Computed values

orthorhombic Cs<sub>2</sub>Rb(010) slab [Fmmm, orthorhombic], 18.9 Å film by PBEsol → density of states within about 0.2 eV of the Fermi level 1.128 states/eV per atom
orthorhombic HfPtSi<sub>2</sub>(100) slab [Pmn2<sub>1</sub>, orthorhombic], 8.2 Å film by LDA → density of states within about 0.2 eV of the Fermi level 0.395 states/eV per atom
IrTe2 [C2/m], (100) surface, 10.1 Å film by PBE → density of states within about 0.2 eV of the Fermi level 0.513 states/eV per atom
hexagonal BaSi<sub>2</sub>(11-20) slab [P6/mmm, hexagonal], 10.2 Å film by PBE → density of states within about 0.2 eV of the Fermi level 0.305 states/eV per atom
Sc<sub>2</sub>Pb, (10-10) slab, about 9 Å thick, with Hf for the outermost Sc by WC → density of states within about 0.2 eV of the Fermi level 1.536 states/eV per atom
hcp Pb(10-10) slab [P6<sub>3</sub>/mmc, hexagonal], 14.9 Å film by rev-vdW-DF2 → density of states within about 0.2 eV of the Fermi level 0.491 states/eV per atom
orthorhombic TiNbO<sub>4</sub>(100) slab [Cmmm, orthorhombic], 13.2 Å film by LDA → density of states within about 0.2 eV of the Fermi level 0.513 states/eV per atom
Al2CoCu [P4/mmm], (110) surface, 6.0 Å film by PBEsol → density of states within about 0.2 eV of the Fermi level 0.598 states/eV per atom
hexagonal Zr<sub>2</sub>AlN(10-10) slab [P6<sub>3</sub>/mmc, hexagonal], 8.5 Å film by r2SCAN → density of states within about 0.2 eV of the Fermi level 0.674 states/eV per atom
GaAl5As6 [C2/m], (100) surface, 20.0 Å film by r2SCAN (remark: doubtful) → density of states within about 0.2 eV of the Fermi level 0.215 states/eV per atom
orthorhombic CoNiGeSi(010) slab [Pmc2<sub>1</sub>, orthorhombic], 5.9 Å film by PBE → density of states within about 0.2 eV of the Fermi level 0.532 states/eV per atom
monoclinic RuNiGe<sub>2</sub>(001) slab [P2<sub>1</sub>, monoclinic], 14.2 Å film by r2SCAN → density of states within about 0.2 eV of the Fermi level 0.494 states/eV per atom
orthorhombic TaMo(100) slab [Cmmm, orthorhombic], 9.6 Å film by PBEsol → density of states within about 0.2 eV of the Fermi level 1.236 states/eV per atom
Ta2SnSe6 [C2/m], sheet, 2 layers by LDA → density of states within about 0.2 eV of the Fermi level 0.323 states/eV per atom
orthorhombic CuAl<sub>4</sub>(001) slab [Immm, orthorhombic], 14.0 Å film by LDA → density of states within about 0.2 eV of the Fermi level 0.429 states/eV per atom
hexagonal Ti<sub>3</sub>Pb(0001) slab [P6<sub>3</sub>/mmc, hexagonal], 9.5 Å film by r2SCAN+rVV10 → density of states within about 0.2 eV of the Fermi level 1.429 states/eV per atom